Simulation summary

Compound	Symmetry	Method	Shear modulus (VRH average) [GPa]	Hill-averaged Young's modulus [GPa]	Poisson's ratio (Voigt–Reuss–Hill average)	Empirical Vickers hardness estimate [GPa]	Longitudinal wave speed cL in a polycrystal [km/s]	vt (polycrystal) [km/s]
AlIn5P6	Pm, monoclinic	PET-MAD-S 1.6 (machine-learned potential)	32.37	83.61	0.291	4.888	5.001	2.714